Computed values

## ordered Hf₀.₅Zr₀.₅O₂ (space group Pc), nitrogen dopant on an oxygen site, O site, CN = 2 Hf + 1 Zr, ⟨d⟩ = 2.11 Å, M = 0 μB (q = +1) and 1 μB (q = 0)
DD-r2SCAN results
remark: a lower electronic state was found; one charge is never the lowest (negative U); one vibration describes it poorly; such values missed their lab check
Huang Rhys factor (charge +1, from the geometry of charge 0): 36
effective phonon energy (charge +1, along the +1/0 configuration coordinate): 57 meV
effective phonon energy (charge 0, along the +1/0 configuration coordinate): 37 meV

## h-BN (space group P6₃/mmc), nitrogen-on-boron antisite, spin state with total moment 0 μB for defect charge 0 and 1 μB for defect charge -1
DD-r2SCAN results
remark: a lower electronic state was found; the same atoms are lower as another defect; one vibration describes it poorly; such values missed their lab check
Huang Rhys factor (charge 0, from the geometry of charge -1): 36
effective phonon energy (charge 0, along the 0/-1 configuration coordinate): 69 meV
effective phonon energy (charge -1, along the 0/-1 configuration coordinate): 36 meV
emission width at 0 K (hole capture at charge -1): 0.60 eV

## ZnO, tellurium dopant on an oxygen site, spin state with total moment 0 μB for defect charge +6 and 1 μB for defect charge +5
DD-r2SCAN results
remark: the same atoms are lower as another defect; it has rearranged away from the named sites; one charge is never the lowest (negative U); an unsure charge correction; one vibration describes it poorly; such values missed their lab check
Huang Rhys factor (charge +6, from the geometry of charge +5): 120
effective phonon energy (charge +6, along the +6/+5 configuration coordinate): 19 meV
effective phonon energy (charge +5, along the +6/+5 configuration coordinate): 20 meV

## CaF2 (space group Fm-3m), interstitial H, net spin 0 μB at charge +1 and 1 μB at charge 0
DFT-HSE06 results
remark: one charge is never the lowest (negative U); one vibration describes it poorly; such values missed their lab check
Huang Rhys factor (charge +1, from the geometry of charge 0): 87
effective phonon energy (charge +1, along the +1/0 configuration coordinate): 70 meV
effective phonon energy (charge 0, along the +1/0 configuration coordinate): 41 meV

## alpha-quartz SiO₂ (space group P3₂21), defect pair of a carbon dopant on an oxygen site and a potassium interstitial, spin state with total moment 0 μB for defect charge +3 and 1 μB for defect charge +2
DFT-HSE06 results
remark: it has rearranged away from the named sites; the same atoms are lower as another defect; the pair isn't bound at some charges; an unsure charge correction; one vibration describes it poorly; such values missed their lab check
Huang Rhys factor (charge +3, from the geometry of charge +2): 90
effective phonon energy (charge +3, along the +3/+2 configuration coordinate): 19 meV
Huang Rhys factor (charge +2, from the geometry of charge +3): 59
effective phonon energy (charge +2, along the +3/+2 configuration coordinate): 34 meV
emission width at 0 K (electron capture at charge +3): 0.55 eV

## cubic Y₂O₃ (space group Ia3̄), zinc dopant on an yttrium site, Y site with 6 O ligands, mean bond length 2.28 Å, net spin moment 0 μB when the charge is -1 and 1 μB when it is -2
DFT-HSE06 results
remark: it has rearranged away from the named sites; one charge is never the lowest (negative U); one vibration describes it poorly; from an extrapolated curve; such values missed their lab check
Huang Rhys factor (charge -2, from the geometry of charge -1): 66

## wurtzite BeO (space group P63mc), vacancy of O, net spin 1 μB at charge -3 and 0 μB at charge -4, in a metastable form at charge -3
DFT-HSE06 results
remark: one charge is never the lowest (negative U); the same atoms are lower as another defect; an unsure charge correction; one vibration describes it poorly; such values missed their lab check
Huang Rhys factor (charge -3, from the geometry of charge -4): 23
effective phonon energy (charge -3, along the -3/-4 configuration coordinate): 75 meV
Huang Rhys factor (charge -4, from the geometry of charge -3): 19
effective phonon energy (charge -4, along the -3/-4 configuration coordinate): 61 meV

## β-Si₃N₄, defect pair of a carbon dopant on a silicon site and a germanium dopant on a silicon site, spin-polarized, total moment 1 μB at charge state +1 and 0 μB at charge state 0, not the lowest-energy structure but a metastable one at charge state 0
HISS results
remark: one vibration describes it poorly; from an extrapolated curve; such values missed their lab check
Huang Rhys factor (charge +1, from the geometry of charge 0): 36

## 4H-SiC (space group P6₃mc), defect pair of an arsenic dopant on a silicon site and a hydrogen interstitial, Si k-site, spin moment 0 μB at q = +2, 1 μB at q = +1, not the ground-state structure at q = +2 but a metastable one
HISS results
remark: one charge is never the lowest (negative U); the pair isn't bound at some charges; one vibration describes it poorly; such values missed their lab check
Huang Rhys factor (charge +2, from the geometry of charge +1): 11
effective phonon energy (charge +2, along the +2/+1 configuration coordinate): 150 meV
effective phonon energy (charge +1, along the +2/+1 configuration coordinate): 146 meV
emission width at 0 K (hole capture at charge +1): 0.36 eV

## alpha-Al₂O₃ (space group R3̄c), tungsten interstitial, spin state with total moment 0 μB for defect charge 0 and 1 μB for defect charge -1
DFT-r2SCAN results
remark: a lower electronic state was found; one charge is never the lowest (negative U); one vibration describes it poorly; such values missed their lab check
Huang Rhys factor (charge 0, from the geometry of charge -1): 65
effective phonon energy (charge 0, along the 0/-1 configuration coordinate): 42 meV
effective phonon energy (charge -1, along the 0/-1 configuration coordinate): 52 meV
emission width at 0 K (hole capture at charge -1): 0.52 eV

## β-Ga₂O₃, sodium dopant on a gallium site, Ga site with 6 O ligands, mean bond length 2.00 Å, net spin moment 0 μB when the charge is 0 and 1 μB when it is -1
DFT-HSE06 results
remark: a lower electronic state was found; one vibration describes it poorly; such values missed their lab check
Huang Rhys factor (charge 0, from the geometry of charge -1): 26
effective phonon energy (charge 0, along the 0/-1 configuration coordinate): 90 meV
effective phonon energy (charge -1, along the 0/-1 configuration coordinate): 36 meV

## Si, defect pair of a nitrogen interstitial and an oxygen interstitial, spin state with total moment 0 μB for defect charge +1 and 1 μB for defect charge 0
HISS results
remark: one charge is never the lowest (negative U); one vibration describes it poorly; from an extrapolated curve; such values missed their lab check
Huang Rhys factor (charge 0, from the geometry of charge +1): 18